Computed values

According to LDA on rescaled PBEsol geometries, the (530) WSi2 surface (C11b structure, unreconstructed, vicinal to (110)) (remark: not checked against measurements) has an E_surf of 2.79 J/m2.

According to r2SCAN+rVV10, monoclinic (P21/c) ZrO2 with Ti on 12.5% of the cation sites (stress-free, one quasi-random Zr28Ti4O64 cell) (remark: not checked against measurements) has an average ion-clamped dielectric constant ε_∞ of 5.12.

According to scalar-relativistic PBE0, an isolated pair of neutral Tc and Sn atoms (lowest electronic state found, relative to the separate atoms) (remark: not checked against measurements) has a pair potential V(r) at r = 2.4 Å of -2.592 eV.

According to LAK ΔSCF on r2SCAN geometries, an O atom (neighbours Ga at 1.97 Å (which has 5 O), In at 2.15 Å (5 O), Ga at 2.15 Å (6 O), In at 2.28 Å (6 O)) in amorphous ternary oxide containing indium and gallium in a mole ratio of 1 to 2 (defect-free, melt-quenched sample 1) (remark: not checked against measurements; a learned potential made the glass) has an O 1s core-level shift (CLS) from the mean O binding energy in the pristine film of -0.06 eV.

At the BEEF-vdW on rev-vdW-DF2 geometries level, an ordered monolayer of the thiol C12H26S (R-SH → RS* + ½ H2, R = dodecyl) on bare Pt(111) substrate (coverage 3.75 molecules nm⁻², 1 per surface cell) (remark: not checked against measurements) shows an energy of reaction per attached molecule starting from the unfunctionalised substrate and the gas (negative if downhill) of -1.92 eV and a Φ_bare of 5.91 eV.

According to scalar-relativistic MP2, the Rh + Rh system (two neutral atoms in free space) (lowest state found, E(AB) − E(A) − E(B)) (remark: not checked against measurements; less sure, as one determinant describes the pair poorly) has a pair potential V(r) at r = 0.7 Å of 960.8 eV.

At the DD-r2SCAN level, substitutional rhenium on the silicon site (Re_Si) in beta-Si3N4 (net magnetization 1 μB (q = -2), 0 μB (q = -3)) (remark: one charge is never the lowest (negative U); such values missed their lab check) shows a PL band width W(0 K) for electron capture by the -2 state of 0.52 eV and a spectral width of the emission at T = 0 K (h⁺ capture, initial q = -3) of 0.52 eV.

At the B2GP-PLYP-D3(BJ)//ωB97X-D3(BJ) level, the gas-phase dissociative electron attachment e⁻ + HiPr-amd → CH3CHNC(CH3)NHCH(CH3)2 + CH3⁻ (parent molecule: N,N'-diisopropylacetamidine) (remark: not checked against measurements) shows a minimum energy thermochemically required for the reaction at 0 K of 3.18 eV.

According to r2SCAN, the hydrogen interstitial (H_i) in AlN (net magnetization 0 μB (q = +1), 1 μB (q = 0), metastable geometry for q = 0) (remark: one charge is never the lowest (negative U); from an extrapolated curve; such values missed their lab check) has a reorganization energy in charge state 0, from the optimized geometry of charge state +1 of 1.37 eV and a Huang–Rhys factor in charge state 0, starting from the geometry of charge state +1 of 32.

According to HSE06 ΔSCF, an O atom (bonded to 1 Ga at 1.80 Å and 2 Zn at 1.98 to 2.00 Å; 3.3 Å from the defect's centre; 1.2 Å into the amorphous InGaZnO4 from the interface) at an O vacancy with added N (charge +3; spin moment 2 μB; 2.7 Å into the amorphous InGaZnO4 from the interface) in a stack of amorphous Al2O3 on amorphous InGaZnO4 (remark: atoms' shifts narrowly missed their lab check; one small model of the interface; the mean of any spin-split line; includes a wider rearrangement of the stack; atoms move off their sites) has an O 1s chemical shift from the average binding energy in the bulk-like region of the amorphous InGaZnO4 in the absence of the defect of 1.13 eV.

At the transition-state theory on optB88-vdW//r2SCAN+rVV10 level, the reaction Hacac → C5H7O2* + H* (by C-H scission; Hacac = acetylacetone (enol)) on clean tungsten (110) surface (A = 1.13 nm², P = 10 Pa) (remark: r2SCAN+rVV10 missed its lab check on sticking probabilities) shows a lg(r_net / s⁻¹) per site, competing pathways excluded, T = 150 °C of 4.4, a lg(r_net / s⁻¹) per site, competing pathways excluded, T = 250 °C of 4.4, a lg(r_net / s⁻¹) per site, competing pathways excluded, T = 350 °C of 4.3 and a lg(r_net / s⁻¹) per site, competing pathways excluded, T = 450 °C of 4.3.

At the LDA level, polar orthorhombic (Pca21) HfO2 with Ca on 3.12% of the cation sites and compensating vacancies on 1.56% of the O sites ((001) film at 0% biaxial strain, one quasi-random Hf31CaO63 cell, single domain, axis 1 the long one and 3 along the polarization as counted from fluorite) (remark: not checked against measurements) shows a piezoelectric stress coefficient e33 of -1.36 C/m2, a piezoelectric stress coefficient e31 of -1.05 C/m2, a piezoelectric stress coefficient e32 of -1.34 C/m2, a piezoelectric stress coefficient e15 of -0.13 C/m2 and a piezoelectric stress coefficient e24 of 0.66 C/m2.

At the r2SCAN+rVV10//rev-vdW-DF2 level, the Al(CH3CH(CH3)O)I2 adspecies on (110)-oriented, aluminum-terminated gamma TiAl (remark: the same calculation in rev-vdW-DF2 missed its lab check; some starts fell apart, so it may be short-lived; the slab's lower magnetic state isn't used) shows an E_ads (negative if bound) of -3.02 eV and a formation energy w.r.t. Al(s) + CH4(g) + H2O(g) + HI(g) + H2(g) of -3.35 eV.

At the r2SCAN level, an O atom (bonded to 1 In and 3 Zn; 3.91 Å from the defect) at an O vacancy (charge +2; the missing O was bonded to 2 In and 2 Zn; nearest metals In at 1.6 Å, Zn at 2.8 Å, In at 2.8 Å, Zn at 3.2 Å and Zn at 3.2 Å) in amorphous ternary oxide containing indium and zinc in a mole ratio of 1 to 3 (remark: such values missed their lab check; a learned potential made the glass; includes a lasting rearrangement of the glass) shows a NQCC C_Q for ¹⁷O of -1.60 MHz and a η_Q of 0.83.

At the PBE0-D3(BJ)/SMD//B3LYP-D4 level, the GeH2(GeH3)-GeH3 + HCl reaction in water (Ge-Ge cleavage, Ge cluster model) (3 more waters included explicitly, 1 mol dm⁻³ etchant with its components already associated, proceeds directly with no adduct) (remark: this method missed its lab check; the change with temperature is unreliable; ωB97M-V's barriers for Ge and SiGe are far above those from measured etch rates) shows a log10 of the Eyring rate constant per bond (s⁻¹) at 80 °C and 1 M preassociated etchant of -9.6.

According to harmonic transition-state theory on RPBE//rev-vdW-DF2, the elementary step Si2H6* → SiH3SiH2* + H* on Si-covered Ir(111) with 7.8 preadsorbed Si atoms per nm² (periodic surface cell of 1.03 square nanometres) has a common logarithm of the rate constant of the back reaction in s⁻¹ per site, at 300 °C and unit coverages of 1.2 and a log10 of the probability of reaction per surface impingement from the gas at 300 °C of -7.8.

At the HSE06 on r2SCAN geometries level, an O atom (bonded to 3 In and 1 Zn; 3.87 Å from the defect) at interstitial H (charge -1; as a hydroxyl; nearest metals Zn at 2.4 Å, Zn at 2.4 Å, Zn at 2.5 Å, In at 2.7 Å and In at 3.0 Å) in amorphous ternary oxide containing indium and zinc in a mole ratio of 1 to 1 (remark: such values missed their lab check; a learned potential made the glass; it may ionize in a larger cell; metals trap two of the electrons, and in HSE06 such forms are almost never as stable as charge +1) shows a NQCC C_Q for ¹⁷O of 3.25 MHz.

According to r2SCAN+rVV10, a free-standing (210) film of 16 cation layers cut from rock salt (Fm-3m) MgO (2×1 cell, with 4 H2O taken up on each face per 39 Å² cell) (remark: not checked against measurements; sensitive to the arrangement of H) has an absolute vacuum-level difference between the two surfaces of 0.00 eV and a Δ(E_vac − E_VBM) relative to the bare film (bulk VBM, mean of the two faces) of -1.48 eV.

According to HSE06-D3(BJ)//r2SCAN+rVV10, the etch step (*C)3SiH + HCl(g) → (*C)3SiCl + H2(g) (HCl replacing H) on H-terminated 4H-SiC(0001) (one H per surface Si atom) (lateral cell size: 0.98 nm²) (remark: on the hexagonally stacked one of this polytype's two terraces) has a lowest unoccupied eigenvalue of the reacted slab, referenced to the vacuum level, with no gas-phase products present of -3.25 eV.

At the rev-vdW-DF2 level, I-for-Se substitution in a freestanding 1T-phase PtSe2 monolayer (remark: not checked against measurements) shows a charge-neutral formation energy, solid I and solid Se references of 1.05 eV.

According to ωB97M-V//ωB97X-D3(BJ), gaseous Mo(CO)2(PH3) (name: dicarbonyl(phosphine)molybdenum) has an anion relaxation energy (E_relaxed − E_neutral geometry) of -0.03 eV.

At the HSE06-D3(BJ)//r2SCAN+rVV10 level, the reaction As2(g) → As2* (adsorption of a growth species) on clean GaP(001)-2×4 with mixed dimers (2.36 nm² cell) (remark: not checked against measurements; a bond of the slab itself opens) shows an adsorption energy (negative values indicate binding) of -4.20 eV.

According to r2SCAN, wurtzite Al0.75Sc0.25N alloyed with Ga at 16.7% of the cation sites ((0001) film biaxially strained by +1%, one Al28Sc12Ga8N48 SQS, P reversal in 48 f.u., lowest path found, path unconstrained) (remark: not checked against measurements) has a transition-state energy for polarization switching, relative to the initial polar state of 74.9 meV per formula unit.

At the PBEsol level, Sn-doped anatase TiO2 (2 Sn replacing Ti per 8 f.u.) (one SQS realization, zero-stress geometry, symmetry C2/m, undistorted anatase axes a ≤ b, monodomain at 0 K with strain held fixed) (remark: the same calculation in r2SCAN+rVV10 missed its lab check) shows an average static dielectric constant of 43.1, a static dielectric tensor component ε_aa of 62.4, a zero-frequency dielectric constant for E ∥ b of 46.4 and a static k value in the c direction of 20.5.

At the PBE0-D3(BJ)//ωB97X-D3(BJ) level, an intermediate in the insertion channel leading to Hf(SiClF2)Cl3 in the gas-phase HfCl4 + SiF2 reaction (spin multiplicity 1, containing both the breaking and the forming bonds) (remark: not checked against measurements) shows an enthalpy change from the free reactants at 298 K of -43.4 kJ mol⁻¹.

According to LDA + Kubo-Greenwood on PBEsol geometries, randomly distributed N interstitials in ScAl3 (Pm-3m) (c = 2.9/100 per lattice site, no phonons, direction-averaged) (remark: not checked against measurements; over 15% unsure, as the sampled cells differ) has a residual resistivity ρ_0 of 42.7 μΩ-cm and a residual electrical resistivity normalized by defect concentration of 15 μΩ cm per % of sites.

At the LAK ΔSCF on r2SCAN geometries level, an O atom (of a hydroxyl; neighbours Zn at 1.94 Å (which has 4 O), Ga at 1.96 Å (5 O), Zn at 2.23 Å (5 O); H at 0.978 Å; 0.98 Å from the defect) at interstitial H (charge +1; as a hydroxyl; nearest metals Ga at 2.3 Å, Zn at 2.4 Å, Ga at 2.5 Å, Zn at 2.7 Å and Ga at 2.9 Å) in amorphous multicomponent oxide with In, Ga and Zn cations in a mole ratio of 1:2:1 (remark: a learned potential made the glass; without the cell's charged background, about 0.2 eV higher per unit of positive charge) shows an O 1s core-level shift (CLS) from the mean O binding energy in the pristine film of 2.06 eV.

According to HSE06, H interstitial near the SiO2–Si(111) interface (interface 2, 9.0 Å deep in Si, 2 bonded Si neighbours when charged +1, 1 when charged -1) (remark: one site in one model; a metastable level; this method missed its lab check) has an E − E_v of Si for the vertical 0 → +1 transition of 0.91 eV, a reorganization energy in the final charge state, q = 0 → +1 of 0.07 eV and a ΔQ = (Σ m_i ΔR_i²)^½ between charge states +1 and 0 of 1.0 amu^½ Å.

According to RPBE//rev-vdW-DF2, NH3(ads) → NH2(ads) + H(ads) on the Rh(111) surface has a barrier height from the adsorbed reactant to the transition state of 1.52 eV and an E_TS − E(gas-phase reactant) of 0.93 eV.

At the r2SCAN+rVV10 on r2SCAN geometries level, an extra Mg atom in amorphous Al2SiO5 (mean over cells' lowest sites) (remark: not checked against measurements; a learned potential made the glass; a charge between them is left out, as it didn't stay on the guest) shows a (2+/0) defect level above the top of the valence band of 3.29 eV.

At the scalar-relativistic r2SCAN level, the zirconium–indium neutral-atom pair in isolation (most stable electronic state found within the spin-unrestricted approach) shows a ⟨S^2⟩ at 2.2 Å separation of 8.76, a ⟨S^2⟩ at 2.4 Å separation of 8.76 and a ⟨S^2⟩ at 2.6 Å separation of 8.76.

At the PBEsol level, gadolinium and silicon co-doped monoclinic Hf0.5Zr0.5O2 (P21/c) on 12.5% and 6.25% of cation sites respectively, with 3.12% of O sites vacant for charge compensation (zero stress, one Hf13Zr13Gd4Si2O62 special quasirandom structure (SQS)) (remark: not checked against measurements; a more distorted form of the stress-free polar phase is lower) shows a ΔE vs. Pca2_1 of -17.8 meV per formula unit.